Computed values

| compound | case | functional | remark | segregation energy at the most stable site, relative to an interstitial site in bulk RuAl (negative = favourable) [eV] |
|---|---|---|---|---|
| H interstitial at the Σ5 (210)[001] symmetric tilt grain boundary in CsCl-type RuAl | one segregated atom for every 1.19 nm² of boundary | RPBE | not checked against measurements | -0.40 |